Sc₂Nb₂O₇ (No. 227) by MACE-MPA-0 (machine-learned potential) -> lowest optical-branch frequency at the BZ center (negative for an imaginary mode) -307.2 cm⁻¹